DFT results

Calculations on Ta$_{4}$Au intermetallic (Fmmm) (-1% (010) biaxial strain) with EAM (force field) (remark: doubtful: it relaxed to a cell whose proportions differ from the given one's by over 8%) yield a volume per atom of 18.0 Å³ per atom.
Calculations on Ti2ZrZn (P4mm) with r²SCAN yield a resistivity ρ at 300 K of 60.1 micro-ohm cm.
With r²SCAN, we obtain for Rb$_{2}$Zn$_{2}$OSe$_{2}$ (C2/m) (-1% [100] uniaxial strain) a longest O bond length in the first coordination shell of 1.883 Å and a mean transverse strain ε$_{trans}$ of 0.249 %.
Calculations on BeHgZn2Te4 (I-4) with PET-OMat-S (machine-learned potential) yield a lowest zone-centre optic mode frequency (negative when imaginary) of 42.98 1/cm, a direction-averaged lattice contribution to the thermal conductivity at room temperature of 2.817 W/m·K, a basal-plane (⊥ c) lattice thermal conductivity at room temperature of 3.120 W/m·K, a phonon thermal conductivity along the c-axis at room temperature of 2.209 W/m·K and a Tr(κ$_{L}$)/3 at room temperature with zero isotopic mass variance of 2.863 W/m·K.
Calculations on Ta$_{2}$NbCN$_{2}$ (Imm2) with N12 yield a volume per atom of 11.3 Å³ per atom.
With MS-B86bl, we obtain for In$_{3}$Al$_{3}$P$_{5}$Bi (P3m1) a volume per atom of 24.9 Å³ per atom.
With vdW-DF3-opt1, we obtain for the gallium aluminum arsenide Ga$_{2}$Al$_{3}$As$_{5}$ (Cm) a reciprocal of the direction-averaged inverse hole effective mass of 0.160 m_e.
Calculations on SnGeSi$_{4}$ (P3m1) with HSE yield a calculated E$_{gap}$ of 0.69 eV.